Calculated properties

Within MACE-MPA-0 (machine-learned potential), AsBi₂Ca₆N (No. 225) is found to have a longitudinal wave velocity of the polycrystalline aggregate of 4.305 km s⁻¹, a polycrystalline shear wave velocity of 2.371 km s⁻¹ and a Debye temperature from elastic wave velocities of 259.2 K.

Ba₆O₈Sn (No. 225) was studied in rigid-ion Morse (force field), where its longitudinal wave velocity of the polycrystalline aggregate equals 4.227 km s⁻¹, its polycrystalline shear wave velocity equals 2.397 km s⁻¹ and its Debye temperature from elastic wave velocities equals 288.1 K.